First-principles data

Crystal  Space group  System  Functional  Remark  Result  expt.
NaBa2RuO6  -  (110) film, about 12 Å thick, with S for the outermost O  DFT (r2SCAN)  -  density of states N(E) averaged over approximately EF ± 0.2 eV 0.466 states/eV per atom; spin polarisation of the electronic states near the Fermi level 99.75 %; largest local spin magnetic moment μ_spin 1.395 Bohr magnetons  -
GaAl₃N₃P  Amm2  neutral N-on-P antisite defect (N_P), 64-atom cell  CAM-B3LYP  -  calculated largest energy gap near the Fermi level 3.429 eV; calculated highest occupied to lowest unoccupied eigenvalue gap 3.429 eV  -
ScPd₅In₄  P4/mmm  neutral In-on-Sc antisite defect (In_Sc), 40-atom cell  DFT (r2SCAN)  -  average outward relaxation of the first-neighbor shell around the defect 0.038 Å; maximum atomic displacement in the host lattice 0.039 Å  -
(101̄0) NiAs-type BaO surface  P6₃/mmc  13.0 Å film  HISS  -  valence band maximum below the vacuum level 2.78 eV  BaO (Fm-3m): ionisation energy = 5 eV (photoemission threshold)
Mn2FePdNi8  Amm2  neutral Ni vacancy (site 4 of 5), 24-atom cell  hybrid DFT (HSE06)  doubtful: the cells may be in different spin or electronic states, so their differences needn't come from the stated change  density of states N(E) averaged over approximately EF ± 0.4 eV 0.273 states/eV per atom; spin polarisation of the electronic states near the Fermi level -20.13 %; net spin magnetization integrated over the cell 34.93 Bohr magnetons; largest local spin magnetic moment μ_spin 4.042 Bohr magnetons  -
Pd2Ni2Zn3  R-3m  -  DFT (PBEsol)  -  formation energy -0.32 eV per atom  -
NdAlGe2  P-3m1  -  MACE-MPA-0 (machine-learned potential)  -  bulk modulus B0 69 GPa  -
Ca₂AlGeAs  P1̄  -  GW (G0W0@HSE06)  -  calculated largest energy gap near the Fermi level 0.479 eV; calculated highest occupied to lowest unoccupied eigenvalue gap 0.479 eV  -